Calculations on rhombohedral AgNi4PdSn2 (space group R3m, No. 160) with PBEsol yield an E_form of -0.09 eV atom⁻¹.
Calculations on rhombohedral Co6Ge2Ho2Zn9 (space group R-3m, No. 166) with PBE yield an E_form of -0.19 eV atom⁻¹.